a-In2O3, O atom (bonded to 4 In; 3.95 Å from the defect) at interstitial H (charge -1; as H on metal; nearest metals In at 1.9 Å, In at 2.0 Å, In at 2.8 Å, In at 2.8 Å and In at 3.3 Å)
functional: LAK on r2SCAN geometries
remark: such values missed their lab check; a learned potential made the glass; usually not the lowest form at this charge
C_Q(¹⁷O): 5.18 MHz

α-Al2O3 (space group R-3c), interstitial Al, charge +2, spin 1/2, about C3 symmetry, nucleus: O with 4 Al at 1.77 to 2.11 Å, 1.77 Å from the atom with the most spin, mean of 3 alike
functional: hybrid DFT (HSE06)
remark: this charge is never the stable one
net p-electron spin within the atom's projector augmented-wave sphere: 0.009 electrons

adsorbed atomic Rh on the Rh/Si-terminated surface of (100)-oriented B20 RhSi, non-reconstructed surface, lowest-γ termination
functional: RPBE + transition-state theory with r2SCAN vibrations
remark: the same calculation in r2SCAN missed its lab check on pure metals' adatoms; a lower path may exist
log₁₀ D_defect (cm²/s, 300 °C, faster of two orthogonal surface axes): -9.2
log10 of the surface mass-transport diffusion coefficient times surface layer thickness (δD_s, cm³/s) at 100 °C, faster of two perpendicular in-plane axes, stoichiometric crystal: -35.8
log10 of the surface mass-transport diffusion coefficient times surface layer thickness (δD_s, cm³/s) at 300 °C, faster of two perpendicular in-plane axes, stoichiometric crystal: -26.5
log10 of the surface mass-transport diffusion coefficient times surface layer thickness (δD_s, cm³/s) at 400 °C, faster of two perpendicular in-plane axes, stoichiometric crystal: -24.0

scission of CH3I* into CH3* and I* on the (100) face of the δ phase of Ni2Si terminated by Ni (axes b < a < c)
functional: r2SCAN+rVV10//rev-vdW-DF2
remark: the same calculation in rev-vdW-DF2 missed its lab check
activation energy (Ea) relative to the adsorbed reactant state: 0.53 eV
transition-state energy relative to the gas-phase reactant: -0.78 eV

bare C54 TiSi2(001) surface, reaction [C4H9O3P]* + Ru(tmm)(CO)3 → [C4H9O3P]Ru(tmm)(CO)2* + CO (Ru(tmm)(CO)3 = tricarbonyl(trimethylenemethane)ruthenium) at a full inhibitor layer of butylphosphonic acid (bound by BuPO3H2 → PC4H10O3* + H*; 3.8 per nm²), 1.57 nm² supercell, gas pressure 10 Pa
functional: transition-state theory on r2SCAN+rVV10
remark: not checked against measurements; the slab has a lower form; with estimated vibrations
log10 of the net rate per site in s⁻¹ at 150 °C, for this reaction in the absence of competing ones: -20.9
log10 of the net rate per site in s⁻¹ at 250 °C, for this reaction in the absence of competing ones: -17.3
log10 of the net rate per site in s⁻¹ at 350 °C, for this reaction in the absence of competing ones: -14.9

the (101) twin boundary in MnP-type NiSi
functional: DFT-PBEsol
remark: not checked against measurements; a lower structure may exist
interfacial energy of the grain boundary: 0.587 J/m^2

gaseous Ir(MeCp)(CO), name: carbonyl(methylcyclopentadienyl)iridium
functional: binary-encounter-Bethe (BEB) theory on Hartree-Fock orbitals with an ωB97M-V threshold
remark: not checked against measurements; Hartree-Fock's electronic state may differ from DFT's; a ground state's spin is unsure
ionization rate constant Kiz for Maxwellian electrons at Te = 2 eV: 1.1e-15 m³/s
ionization rate constant Kiz for Maxwellian electrons at Te = 3 eV: 6.2e-15 m³/s
ionization rate constant Kiz for Maxwellian electrons at Te = 5 eV: 3.2e-14 m³/s
ionization rate constant Kiz for Maxwellian electrons at Te = 10 eV: 1.5e-13 m³/s

gas-phase abstraction Ru(PhEt)(chd) + H → Ru(cyclo[C(CH2CH2)CHCHCHCHCH])(chd) + H2, PhEt: ethylbenzene, chd: 1,3-cyclohexadiene
functional: PBE0-D3(BJ)//ωB97X-D3(BJ)
remark: the same calculation in ωB97M-V missed its lab check on transition metals' reaction enthalpies
ΔH_rxn at 298 K: -7.1 kJ/mol

otherwise clean Si(001)-2×1, reaction Cl* + H* → HCl(g) (recombinative desorption) at neighbouring atoms of two dimers in one row (Si-Cl and C-H), 2.36 nm² cell
functional: rev-vdW-DF2//r2SCAN+rVV10
remark: r2SCAN+rVV10 missed its lab check on barriers; a higher saddle may lie on the way; a state with two lone dangling bonds may have a lower, spin-polarized form; other bonds change too; the surface rearranged as it relaxed
activation energy: 2.21 eV
Ea,rev (from adsorbed products): 0.02 eV
overall barrier height, largest energy difference between any state and a later, higher one, counting desorption: 2.48 eV

reaction Co(acac)2(g) + 2 SiH2I2(g) → CoSi2(s) + 2 CH3CCH(g) + 2 HCHO(g) + 2 CO(g) + H2(g) + 4 HI(g), acac: acetylacetonate
functional: RPBE//rev-vdW-DF2
remark: this method missed its lab check, putting depositions too far uphill
reaction energy without zero-point or thermal corrections: 8.25 eV
free energy change of the reaction at 200 °C, 1 bar of each gas: 1.69 eV
free energy change of the reaction at 300 °C, 1 bar of each gas: 0.51 eV
free energy change of the reaction at 400 °C, 1 bar of each gas: -0.66 eV

Y,Si-codoped t-ZrO2 (P42/nmc) with 6.25% Y and 3.12% Si on the cation sublattice and 1.56% of O sites vacant for charge compensation, zero stress, one Zr29Y2SiO63 special quasirandom structure (SQS)
functional: hybrid DFT (HSE06)
remark: the same calculation in r2SCAN+rVV10 missed its lab check; the tetragonal cell is distorted, and is tetragonal only on average
average clamped static dielectric constant: 38.1
smallest principal static relative permittivity, strain-clamped: 22.2
intermediate principal static κ at fixed strain: 41.6
highest principal static k value at fixed strain: 50.4

polar-oriented GaN with SiO2 overlayers, Si atom (bonded to 4 O at 1.60 to 1.63 Å; 1.5 Å from the defect's centre; 5.1 Å into the amorphous SiO2 from the interface at the Ga face (0001) of GaN) at an O vacancy (charge +2; 4.4 Å into the amorphous SiO2 from the interface at the Ga face (0001) of GaN) in a stack
functional: r2SCAN ΔSCF on HSE06 geometries
remark: atoms' shifts narrowly missed their lab check; one small model of the interface; includes a wider rearrangement of the stack; atoms move off their sites; the defect has rebonded away from its first site; the frozen core made Si's shifts 12% too large in test molecules
ΔBE(Si 2p) vs. the interior mean of defect-free amorphous SiO2: 0.61 eV